At the HSE06 ΔSCF on r2SCAN+rVV10 geometries level, a W atom (bonded to 6 F, and to O of the surface) of intact adsorbed WF6 on amorphous HfO2 surface with F at an areal density of 6.7 atoms/nm² (adsorption density 0.84 nm⁻²) (remark: not checked against measurements; one small patch, and a learned potential made the glass; the surface is metastable, as it has a lower form; a bond of the surface opens; less sure, as electrons probably drifted into a level that the hole pulls down; less sure for a transition metal in a compound) shows a W 4f7/2 BE shift from W with 6 bonded F neighbors in WF6 vapor of -3.09 eV.